DFT results

Q: What does r²SCAN give for Ga4 La2 Pt3 Rh1 (P-4m2, no. 115)?
A: The electric field gradient V_zz at La is 4.24 ×10²¹ V/m², the EFG asymmetry (La) is 0.42, the magnitude of the La quadrupole coupling constant is 21.1 MHz, the highest La NQR frequency is 4.44 MHz, the electric field gradient V_zz at Rh is 3.23 ×10²¹ V/m² and the EFG asymmetry (Rh) is 0.00.

Task: estimate the r²SCAN result for Ru1 Sb1 Sc4 (P2_1/m, no. 11).
Answer: DOS at E_F 0.57 per eV per atom

Task: estimate the r2SCAN+U result for Al4 Mg1 Ni1 O8 (R3m, no. 160).
Answer: antiferromagnetic transition temperature 13 K, magnetic transition temperature (MFA) 21 K, Curie–Weiss θ -36 K, bandwidth of the spin-wave dispersion 7.3 meV, maximum spin-wave velocity 5.2 km s⁻¹ and minimum magnon velocity v_min 1.3 km s⁻¹

Task: estimate the HSE result for La2 Ra1 S5 Zn1 (I4/mcm, no. 140).
Answer: theoretical direct band gap 2.36 eV, theoretical E_gap with SO coupling 2.28 eV and theoretical lowest direct energy gap with spin–orbit effects 2.37 eV

Task: estimate the r²SCAN result for Sc2Rh5SnSi2 (P4/mbm).
Answer: Sc 3d orbital occupancy per atom 1.7, occupied Sc 3d band center relative to the Fermi level -2.86 eV, Rh 4d orbital occupancy per atom 8.4, occupied Rh 4d band center relative to the Fermi level -3.27 eV, Sn 5s orbital occupancy per atom 1.3 and occupied Sn 5s band center relative to the Fermi level -8.54 eV

Q: What does r²SCAN give for Al1 Ni1 Si1 (Pnma, no. 62)?
A: The reflectance at a wavelength of 450 nm is 43 %, the reflectance at a wavelength of 550 nm is 30 %, the reflectance at a wavelength of 633 nm is 30 % and the reflectance at a wavelength of 650 nm is 36 %.

Q: What does r²SCAN give for double perovskite Sr2CdTeO6?
A: The K/G is 2.43, the longitudinal speed of sound is 5.68 km s⁻¹, the speed of sound (transverse waves) is 2.93 km s⁻¹, the average sound speed v_avg is 3.28 km s⁻¹, the θ_Debye is 407 K and the glass limit of κ_lat is 1.1 W/m-K.

Q: What does r²SCAN give for Cu15Zn (P4/mmm)?
A: The cell volume per atom is 11.6 Å^3/atom.

Q: What does r²SCAN give for alpha-SrCN2?
A: The elastic stiffness C44 is 12.7 GPa, the elastic stiffness C55 is 21.1 GPa and the elastic stiffness C66 is 17.5 GPa.

Q: What does r²SCAN give for In1 Sr1 Zn1 (C2/m, no. 12)?
A: The unscreened free-electron (Drude) plasma energy is 3.72 eV, the lowest bare plasma energy over all polarisations is 3.08 eV, the lowest bulk plasmon energy is 10.90 eV, the plasmonic figure of merit −ε′/ε″ at 633 nm is 0.19, the solar absorptivity of the opaque material is 42 % and the visible transmittance T_vis at a film thickness of 10 nm is 23 %.

Q: What does r2SCAN shifted to the HSE06 gap give for In2 Mg1 O6 Ti1 (R3, no. 146)?
A: The n_∞ is 2.06, the ε_inf is 4.25, the refractive index at 589 nm is 2.12, the optical anisotropy Δn in the long-wavelength limit is 0.071, the optical birefringence at 589 nm is 0.078 and the V_d is 25.

Task: estimate the r2SCAN shifted to the HSE06 gap result for Ca3 O6 W1 (C2/m, no. 12).
Answer: real part of the refractive index for E ∥ b at 589 nm 2.05, principal refractive index at 589 nm (axis inclined 24° to c) 2.06 and principal refractive index at 589 nm (58° from a) 2.09

Q: What does r²SCAN give for Ce3 Ga1 (Pm-3m, no. 221)?
A: The mean Bader charge on cerium atoms is 0.50 e and the mean Bader charge on gallium atoms is -1.49 e.

Task: estimate the r2SCAN+rVV10 shifted to the HSE06 gap result for C4H10Sb (P-1, no. 2).
Answer: principal refractive index at 589 nm (axis inclined 44° to c) 1.83, RI at 589 nm (vibration direction 25° from b) 1.89 and refractive index along the a axis at 589 nm 4.03

Q: What does r²SCAN give for SrCaAuAl (Amm2)?
A: The magnitude of the Ca quadrupole coupling constant is 1.14 MHz, the highest Ca NQR frequency is 0.235 MHz, the electric field gradient V_zz at Al is 1.57 ×10²¹ V/m², the EFG asymmetry (Al) is 0.61, the magnitude of the Al quadrupole coupling constant is 5.55 MHz and the highest Al NQR frequency is 1.57 MHz.

Q: What does r2SCAN+U give for Mn2 O9 Sr3 Tc1 (P-3m1, no. 164)?
A: The cell volume per atom is 11.8 Å^3/atom.

Task: estimate the r2SCAN+rVV10 result for Fe1 Te1 Y3 (P2_1/m, no. 11).
Answer: Y 4d orbital occupancy per atom 2.2, occupied Y 4d band center relative to the Fermi level -1.72 eV, Fe 3d orbital occupancy per atom 6.7, occupied Fe 3d band center relative to the Fermi level -2.41 eV, Te 5s orbital occupancy per atom 1.6 and occupied Te 5s band center relative to the Fermi level -12.48 eV

Task: estimate the r²SCAN result for Ir1 Mg5 (C2/m, no. 12).
Answer: K_0 52 GPa

Task: estimate the r²SCAN result for orthorhombic BaCeO3 (Pnma, no. 62).
Answer: theoretical direct band gap 2.51 eV
As measured, it has a band gap of 3.2 eV (perovskite).

Q: What does r2SCAN+U shifted to the HSE06 gap give for O12 P3 V2 (P-1, no. 2)?
A: The n_∞ is 2.09, the ε_inf is 4.38, the refractive index at 589 nm is 2.56, the optical anisotropy Δn in the long-wavelength limit is 0.076, the optical birefringence at 589 nm is 0.437 and the threshold energy for direct absorption of 1 per micrometer is 2.08 eV.

Q: What does r2SCAN+rVV10 give for Ag1 Cd1 Cu1 Ge1 Se4 (I-4, no. 82)?
A: The m*_DOS (electrons) is 0.040 m₀, the effective conduction band density of states (300 K) is 2e+17 per cm³, the E_CB2 − E_CB1 is 1.87 eV, the hole eff. mass is 0.67 m₀, the effective hole mass for density of states calculations is 1.3 m₀ and the N_v at 300 K is 3.9e+19 per cm³.

Q: What does HSE give for CaMoSiO5 (C2/c)?
A: The theoretical direct band gap is 1.53 eV.

Q: What does r²SCAN give for Ca1 Ni6 P4 (P-6m2, no. 187)?
A: The cell volume per atom is 12.2 Å^3/atom.

Task: estimate the r²SCAN result for Rb2Na2CmO4 (C2/m).
Answer: energy separation to the next valence band of the same spin 0.22 eV

Task: estimate the r²SCAN result for Pd5Bi4 (I4/m).
Answer: real dielectric function ε_1(633 nm) -7.9 and imaginary part of the relative permittivity at 633 nm 18

Q: What does r²SCAN give for HfNbGeC (P-3m1) (remark: metallic, and in good metals electrons carry most of the heat)?
A: The K/G is 1.72, the longitudinal speed of sound is 5.76 km s⁻¹, the speed of sound (transverse waves) is 3.30 km s⁻¹, the average sound speed v_avg is 3.67 km s⁻¹, the θ_Debye is 442 K and the glass limit of κ_lat is 1.1 W/m-K.

Q: What does r²SCAN give for Ga7 La3 Ru2 (Cmmm, no. 65)?
A: The E_form is -0.59 eV/atom.

Task: estimate the r²SCAN result for C1 Hf1 In1 Ti2 (P4/mmm, no. 123).
Answer: In 5p orbital occupancy per atom 2.6, occupied In 5p band center relative to the Fermi level -2.63 eV, C 2p orbital occupancy per atom 3.4 and occupied C 2p band center relative to the Fermi level -3.80 eV

Q: What does r²SCAN give for Bi1 Mg6 Sn5 (Immm, no. 71)?
A: The minimum Mg–Sn interatomic distance is 3.12 Å and the minimum Mg–Bi interatomic distance is 3.17 Å.

Task: estimate the r²SCAN result for C2 Ga2 Ta1 V3 (P3m1, no. 156).
Answer: unscreened plasma frequency 3.86 eV, RMS Fermi velocity 3.72 ×10⁵ m/s, λ × ρ_0 13.3 ×10⁻¹⁶ Ω m², minimum unscreened plasma frequency 2.43 eV, ω_p,max 4.41 eV and ρλ product along the best axis 10.5 ×10⁻¹⁶ Ω m²

Task: estimate the r²SCAN result for Ca8 Mg1 Rh2 (C2/m, no. 12).
Answer: unscreened free-electron (Drude) plasma energy 2.73 eV, lowest bare plasma energy over all polarisations 2.60 eV, lowest bulk plasmon energy 8.86 eV, plasmonic figure of merit −ε′/ε″ at 633 nm 0.66, solar absorptivity of the opaque material 37 % and visible transmittance T_vis at a film thickness of 10 nm 46 %

Task: estimate the r2SCAN+rVV10 result for NaPuI4 (C2/m).
Answer: mean Bader atomic volume of sodium 10.0 Å3, mean Bader atomic volume of plutonium 22.8 Å3 and mean Bader atomic volume of iodine 52.3 Å3